Simulation summary

the gas-phase reaction [ZnMe(OAc)]2 → 2 ZnMe(OAc)
functional: ωB97M-V//PBE0-D3(BJ)
remark: not checked against measurements
Gibbs energy of reaction at 500 K and 1 bar: 0.0 kJ/mol
Gibbs energy of reaction at 700 K and 1 bar: -36 kJ/mol